Calculated properties

| Crystal | Symmetry | System | Method | Electron work function [eV] |
|---|---|---|---|---|
| Ni2B | Pnma | (001) surface, 12.5 Å film | HSE12 | 4.92 |
| W2Al | P-3m1 | (11-20) surface, 13.3 Å film | r2SCAN+SOC | 4.91 |